Calculated properties

α-cristobalite SiO₂(101) with a single-silanol surface concentration of 4.9 × 10¹⁴ cm⁻², reaction O-Ge(OEt)3* + NH3 → O-Ge(NH2)(OEt)2* + EtOH (co-reactant's ligand exchange; following O-H* + Ge(OEt)4 → O-Ge(OEt)3* + EtOH; the grafted Ge is bonded to one O of the surface), 1.63 nm² supercell
functional: rev-vdW-DF2//r2SCAN+rVV10
remark: not checked against measurements
pre-reaction adsorption energy (negative = energetically favorable): -0.71 eV
energy of the separated products relative to the separated reactants: 0.51 eV
E(separated products) − E(separated reactants) at the best site found: 0.23 eV
E(adsorbed products before desorption) − E(separated reactants): -0.33 eV
energy required to desorb the gaseous product: 0.83 eV

m-hafnium oxide, Cuᵢ–Ba(Hf) center, charge 0, spin 1/2, about C1 symmetry, nucleus: Ba with 7 O at 2.35 to 2.62 Å, part of the defect, 3.13 Å from the atom with the most spin
functional: DFT-HSE06
remark: the sign means little, as η is near 1
¹³⁷Ba nuclear quadrupole coupling constant: -84.0 MHz
quadrupole asymmetry parameter: 0.90